With r²SCANh, we obtain for beta-Na2S2 (P63/mmc) a calculated least direct gap of 2.28 eV.
Calculations on EuIrGe3 (I4mm) with r²SCAN+rVV10 yield a volume of 19.4 Å³ per atom.